Simulation summary

LiBGeO4 (I-4) by WC => electron effective mass 0.58 m_e
LiIS3 (P63) by DFT-PBEsol (remark: doubtful) => electron effective mass 0.68 m_e
ordered Mg0.5Zn0.5O (P-6m2), (0001) plane strained biaxially by -1% by optB88-vdW => electron effective mass 0.25 m_e
zinc-blende InP (F-43m) by TPSS => electron effective mass 0.05 m_e; vs experimental value: electron mass = 0.08 m_e (cubic)
zinc-blende ZnS (F-43m), +1.6% biaxial strain in the (001) plane by rev-vdW-DF2 => electron effective mass 0.16 m_e; vs experimental value: unstrained ZnS (zincblende, F-43m): electron mass = 0.34 m_e (average mass at zone centre)
AgCs2SbCl6 double perovskite, 2 GPa by DFT-PBEsol => electron effective mass 0.35 m_e
ZnSiN2 (P3m1), +2% biaxial strain in (10-10), no Poisson relaxation by DFT-PBEsol => electron effective mass 0.21 m_e
ordered CdS0.5Se0.5 (P-4m2), uniaxial [001] strain of +2%, laterally clamped by WC => electron effective mass 0.07 m_e